DFT results

Compound; Space group; System; Method; Remark; Work function [eV]; measured
WMoSe2Te2; Pmn21; sheet, 3 layers; r2SCAN+rVV10; doubtful; 4.54; -
Fe2O3; R-3c; (0001) surface, 6.6 Å film; PBEsol; -; 4.03; Fe2O3 (α, R-3c): work function 5.4 eV (single crystal, (0001) face, polished and annealed)
HfPdSi; -; (001)-cut slab, about 11 Å thick, with Pb for the outermost Si; PBEsol; -; 4.04; -
WC-type NNb (11-20) surface; P-6m2, #187; 8.9 Å film; PBE; -; 4.07; NNb (phase not stated): work function 3.92 eV
Al5InN6; C2/m; (010) surface, 4.4 Å film; PBEsol; -; 4.46; -
PtNiSi2; Pmn21; (100) surface, 5.2 Å film; PBE; -; 4.67; -
WMoSi4; -; (100) film, about 8 Å thick ({001} on the underlying tetragonal axes), with As for the outermost Si; LDA+SOC; -; 4.97; -
PtTe2; -; (10-10)-cut slab, about 10 Å thick, with S for the outermost Te; PBEsol; -; 5.73; -